DFT results

Crystal & Symmetry & System & Functional & Remark & ΔP$_{min}$, lowest principal value of the transition-state elastic dipole tensor less the orientational average of the ground-state one (P > 0 for expansion) [eV] & Intermediate principal component of the activation elastic dipole, saddle point minus orientation-averaged ground state (positive if it expands the crystal) [eV] & Largest principal value of the saddle-point elastic dipole tensor relative to the orientationally averaged ground-state dipole tensor (positive for lattice expansion) [eV] \\
\hline
hexagonal lanthanum oxide & - & Sn$_\text{i}$ diffusion, path: the lowest for long-range travel within one plane, charge +4 & HSE06 hybrid DFT & a rival form or path lies close; not checked against measurements & 1.1 & 6.7 & 9.8 \\
zinc-blende ZnS & - & O$_\text{i}$ diffusion, path: the lowest for long-range travel, charge 0 & r2SCAN meta-GGA & not checked against measurements & -1.5 & -0.3 & 2.0 \\
zinc-blende SiGe & F-43m & H migration by the interstitial mechanism, an ordered alloy, path: the lowest for long-range travel, charge +1 & DFT (PBEsol) & not checked against measurements & -3.8 & -3.5 & -1.6 \\
Au & Fm-3m & Ag migration by the vacancy mechanism, path: the lowest for long-range travel, on Au's site, paired with a vacancy of Au & RPBE & a rival form or path lies close; the same calculation in PBEsol missed its lab check & 0.5 & 1.9 & 5.2 \\
zinc-blende AlAs & F-43m & O migration by the interstitial mechanism, path: the lowest for long-range travel, charge -2 & HSE06 hybrid DFT & a rival form or path lies close; not checked against measurements & -9.3 & -7.3 & 9.8 \\
wurtzite GaN & P63mc & Fe migration by the vacancy mechanism, path: the lowest for long-range travel within one plane, on Ga's site, paired with a vacancy of Ga, charge -3 & DFT (PBEsol) & a rival form or path lies close; the supercell may bias an open shell's anisotropy; not checked against measurements & -11.0 & -2.1 & 3.1 \\
ferroelectric orthorhombic hafnium oxide & - & interstitial vanadium diffusion, path: the lowest for long-range travel along one line, charge +2 & DFT (PBEsol) & depends on the cell's size; the supercell may bias an open shell's anisotropy; not checked against measurements & -16.0 & -8.4 & 12.1 \\
hafnon (hafnium silicate) & - & Sn$_\text{i}$ diffusion, path: the lowest for long-range travel along one line, charge +4 & HSE06 hybrid DFT & a rival form or path lies close; not checked against measurements & -12.3 & -1.0 & 12.2 \\